First-principles data

[r2SCAN+rVV10] ordered Ba2SeI0.5Br0.5 (P2/m): density of states at the Fermi energy including spin-orbit interaction = 0.46 per eV per atom
[r2SCAN] Fe2Pt9Au (P4/mmm): density of states at the Fermi energy including spin-orbit interaction = 0.74 per eV per atom
[r2SCAN] MnAu2 (I4/mmm): density of states at the Fermi energy including spin-orbit interaction = 0.32 per eV per atom
[r2SCAN+rVV10] IrAsTe4 (P2/m): density of states at the Fermi energy including spin-orbit interaction = 0.43 per eV per atom
[r2SCAN] Mn2VTe4 (C2/m): density of states at the Fermi energy including spin-orbit interaction = 0.40 per eV per atom
[r2SCAN] HfNb2Re3 (P4/mmm): density of states at the Fermi energy including spin-orbit interaction = 0.59 per eV per atom
[r2SCAN] La3Mn4Sn4 (Immm): density of states at the Fermi energy including spin-orbit interaction = 0.49 per eV per atom
[r2SCAN+rVV10] YbSe4Cl6 (P-1): density of states at the Fermi energy including spin-orbit interaction = 0.47 per eV per atom